Simulation summary

According to DD-PBE0 on HSE06 geometries, the nitrogen-sulfur pair (N_{O}–S_{O}) in wurtzite ZnO (charge +2, spin 1/2, about C1 symmetry, nucleus: Zn with 3 O at 1.95 to 1.97 Å and 1 N at 2.05 Å, 2.05 Å from the atom with the most spin) (remark: the isotropic part lacks core polarization) has an a_iso(⁶⁷Zn) of -9.71 MHz and a Zn-67 anisotropic HFCC A_dip (A∥ = A_iso + 2A_dip) of 1.14 MHz.